According to HSE06 + Boltzmann transport with a constant mean free path, Mg$_{3}$Pt in P6$_{3}$cm, #185 (r2SCAN-optimized geometry) (remark: not checked against measurements) has a transverse Lorentz-force magnetoresistance Δρ/ρ (mean over three axes, B × MFP = 100 T nm) of 10 %, a transverse Lorentz-force magnetoresistance Δρ/ρ (mean over three axes, B × MFP = 1000 T nm) of 150 %, an orbital Δρ/ρ (B ∥ I, three-axis average, Bℓ = 100 T nm) of 4.4 % and an orbital Δρ/ρ (B ∥ I, three-axis average, Bℓ = 1000 T nm) of 45 %.
At the r²SCAN with spin–orbit coupling + Boltzmann transport with a constant mean free path level, YPtGe$_{2}$ in Immm, #71 (relaxed using the r2SCAN functional, a the shortest axis and c the longest) (remark: not checked against measurements) shows a transverse Lorentz-force magnetoresistance Δρ/ρ (mean over three axes, B × MFP = 100 T nm) of 2.3 %, a transverse Lorentz-force magnetoresistance Δρ/ρ (mean over three axes, B × MFP = 1000 T nm) of 62 %, an orbital Δρ/ρ (B ∥ I, three-axis average, Bℓ = 100 T nm) of 1.1 % and an orbital Δρ/ρ (B ∥ I, three-axis average, Bℓ = 1000 T nm) of 26 %.